Calculated properties

We ran PET-MAD (on structures that it relaxed, not DFT) on the AuPt(0001) surface (space group #166) and found that its barrier to splitting gaseous H2O by a learned potential, which relaxed the structures is 0.61 eV and its barrier to splitting adsorbed H2O by a learned potential, which relaxed the structures is 0.94 eV.
When the (001) surface of RuRhP (space group Pnma) is calculated with PET-MAD (on structures that it relaxed, not DFT), the barrier to splitting gaseous H2O by a learned potential, which relaxed the structures is 0.00 eV and the barrier to splitting adsorbed H2O by a learned potential, which relaxed the structures is 0.53 eV.